{"formula": "LiBSe2", "sg": "I-42d", "xc": "HSE06", "computed smallest direct gap [eV]": 2.76, "computed SOC-corrected band gap [eV]": 2.72}
{"formula": "orthorhombic AlY₄Zn₃", "sg": "No. 47", "xc": "r2SCAN", "shear modulus of elasticity [GPa]": 42, "tensile modulus [GPa]": 103}